crystal & method & remark & result \\
\hline
Te-As-Ge-Si glass (30 at.% As, 11 at.% Ge and 11 at.% Si, balance Te) & r2SCAN+rVV10 & a learned potential made the glass; this method failed its lab check; its conductivities tend to be low & Allen-Feldman thermal conductivity (600 K) 0.129 W/(m K) \\
zirconium aluminum hafnium oxide glass (Zr$_{0.48}$Al$_{0.32}$Hf$_{0.2}$O$_{1.84}$) & r2SCAN+rVV10 & a learned potential made the glass; this method failed its lab check; its conductivities tend to be low & Allen-Feldman thermal conductivity (100 K) 0.435 W/(m K); Allen-Feldman thermal conductivity (150 K) 0.640 W/(m K); Allen-Feldman thermal conductivity (200 K) 0.795 W/(m K); Allen-Feldman thermal conductivity (250 K) 0.908 W/(m K); Allen-Feldman thermal conductivity (400 K) 1.09 W/(m K); Allen-Feldman thermal conductivity (500 K) 1.15 W/(m K) \\
amorphous Hf52La37Al11 oxide & r2SCAN+rVV10 & a learned potential made the glass; this method failed its lab check; its conductivities tend to be low & Allen-Feldman thermal conductivity (100 K) 0.397 W/(m K); Allen-Feldman thermal conductivity (150 K) 0.536 W/(m K); Allen-Feldman thermal conductivity (200 K) 0.638 W/(m K); Allen-Feldman thermal conductivity (250 K) 0.710 W/(m K); Allen-Feldman thermal conductivity (400 K) 0.823 W/(m K); Allen-Feldman thermal conductivity (500 K) 0.856 W/(m K) \\
aluminum tantalum oxide glass (Al$_{0.6}$Ta$_{0.4}$O$_{1.9}$) & r2SCAN+rVV10 & a learned potential made the glass; this method failed its lab check; its conductivities tend to be low & Allen-Feldman thermal conductivity (100 K) 0.365 W/(m K); Allen-Feldman thermal conductivity (150 K) 0.527 W/(m K); Allen-Feldman thermal conductivity (200 K) 0.649 W/(m K); Allen-Feldman thermal conductivity (250 K) 0.740 W/(m K); Allen-Feldman thermal conductivity (400 K) 0.899 W/(m K); Allen-Feldman thermal conductivity (500 K) 0.952 W/(m K) \\
Se-Te-As-Ge glass (27 at.% Te, 14 at.% As and 11 at.% Ge, balance Se) & r2SCAN+rVV10 & a learned potential made the glass; this method failed its lab check; its conductivities tend to be low & Allen-Feldman thermal conductivity (600 K) 0.126 W/(m K) \\
IGZO glass (Zn:Ga:In = 67:26:7) & r2SCAN+rVV10 & a learned potential made the glass; this method failed its lab check; its conductivities tend to be low & Allen-Feldman thermal conductivity (100 K) 0.466 W/(m K); Allen-Feldman thermal conductivity (150 K) 0.592 W/(m K); Allen-Feldman thermal conductivity (200 K) 0.673 W/(m K); Allen-Feldman thermal conductivity (250 K) 0.728 W/(m K); Allen-Feldman thermal conductivity (400 K) 0.810 W/(m K); Allen-Feldman thermal conductivity (500 K) 0.835 W/(m K) \\
amorphous Ge20Sb14Se66 & r2SCAN+rVV10 & a learned potential made the glass; this method failed its lab check; its conductivities tend to be low & Allen-Feldman thermal conductivity (600 K) 0.143 W/(m K) \\
Al-Lu-Si-O glass (cation ratio Al:Lu:Si = 83:12:5) & r2SCAN+rVV10 & a learned potential made the glass; this method failed its lab check; its conductivities tend to be low & Allen-Feldman thermal conductivity (100 K) 0.447 W/(m K); Allen-Feldman thermal conductivity (150 K) 0.708 W/(m K); Allen-Feldman thermal conductivity (200 K) 0.911 W/(m K); Allen-Feldman thermal conductivity (250 K) 1.06 W/(m K); Allen-Feldman thermal conductivity (400 K) 1.32 W/(m K); Allen-Feldman thermal conductivity (500 K) 1.40 W/(m K) \\